First-principles data

When the Σ15 (5-12)[11-2] symmetric tilt grain boundary in fcc Au is calculated with r²SCAN, the largest cavity radius, center to nearest nucleus is 2.36 Å.

When an O atom (bonded to 2 In and 1 Ga; 2.49 Å from the defect) at interstitial H (charge -1; as H on metal; nearest metals In at 2.0 Å, Ga at 2.1 Å, In at 2.2 Å, Ga at 2.6 Å and Ga at 3.0 Å) in amorphous mixed oxide of indium, gallium and zinc in the atomic proportions 2:2:1 is calculated with r²SCAN (remark: such values missed their lab check; a learned potential made the glass; usually not the lowest form at this charge), the electric quadrupole coupling constant C_Q of the O-17 nucleus is -3.85 MHz and the asymmetry parameter of the nuclear quadrupole interaction is 0.81.